We ran r2SCAN on rhombohedral Zr4Se7S (R3m) and found that its average volume per atom is 26.3 Å³ per atom.

When the (010) surface plane of monoclinic scandium niobium oxide (ScNbO4) (C2/c) (10.5 Å slab) is calculated with r²SCAN+D3(BJ)-ATM (remark: doubtful: the cells may differ in a second way, such as a distortion that only some of them made, so their differences needn't come from the stated change), the valence band maximum below the vacuum level is 6.98 eV.

When tetragonal Cs2TeCl4Br2 (I4/mmm) is calculated with OFR2, the hole effective mass (harmonic mean over directions) is 1.837 m_e.

We ran HSE06 on InAu2Sb (P4/mmm) and found that its calculated band gap is 0.00 eV.

We ran LDA on the neutral O self-interstitial in monoclinic rubidium iridium oxide (Rb4IrO4) (C2/m) (36 atoms per supercell, pure elements as reference) (remark: doubtful: it includes the strain energy of another functional's geometry) and found that its E_f is -1.25 eV.

When monoclinic CdHg6SeTe4S2 (Cm) is calculated with r2SCAN, the E_f is -0.27 eV per atom.

When the (100) surface plane of tetragonal strontium lanthanum nickel oxide (SrLaNiO4) (I4mm) (9.5 Å slab) is calculated with HSE06 (remark: doubtful), the spin polarization P close to the Fermi level is 100 %.

When Te at the P position (site 2 of 3) in monoclinic In6N2P3Sb (Pm) (1/6 substitution) is calculated with HSE06 (remark: doubtful: it includes the strain energy of another functional's geometry), the substitution energy is 0.29 eV.

We ran PET-OMat-S (machine-learned potential) on neutral Ga on the P site (site 3 of 3) in triclinic Ga2Al2NP3 (P1) (32 atoms per supercell, pure elements as reference) and found that its E_f is 2.73 eV.

When the (100) surface plane of tetragonal MgF2 (13.9 Å slab) is calculated with r²SCAN+D4, the valence band maximum below the vacuum level is 9.97 eV.

We ran LDA on Ba5SeS3Te (Cm) (remark: doubtful: it includes the strain energy of another functional's geometry) and found that its ΔE_mix vs. I4/m Ba5Se4Te and I4/m Ba5S4Te is 2.977 meV/atom.

We ran r²SCAN+rVV10 on monoclinic intermetallic Ru4CoIr7 (C2) (remark: doubtful: it includes the strain energy of another functional's geometry) and found that its ΔE_mix vs. Immm RuCo2 and Immm RuIr2 is 2.957 meV/atom.

We ran HSE06 on a neutral N-site vacancy (site 1 of 6) in trigonal indium aluminum nitride (InAl5N6) (P3m1) (48-atom simulation cell) (remark: doubtful) and found that its calculated width of the largest electronic gap close to E_F is 2.123 eV and its net spin magnetisation per cell is 1 μB.

We ran r²SCAN+rVV10 on the (010) surface plane of monoclinic CoPS (P2_1/c) (5.3 Å slab) and found that its valence band maximum below the vacuum level is 5.18 eV.

We ran PET-MAD-S 1.6 (machine-learned potential) on a neutral Se-site vacancy (site 2 of 3) in monoclinic Mg2Zn4Se3Te3 (Cm) (36 atoms per supercell, pure elements as reference) and found that its E_f is 4.06 eV.

We ran PBEsol on the (101) surface plane of tetragonal zirconium molybdenum nitride (ZrMoN) (P4/nmm) (11.8 Å slab) and found that its WF is 4.05 eV.